| formula | space group | theory | calculated energy band gap [eV] |
|---|---|---|---|
| LuThO3I | P4/nmm | HSE06 | 4.3 |
| hexagonal YRhGeH2 | P63/mmc | r2SCAN | 0.0 |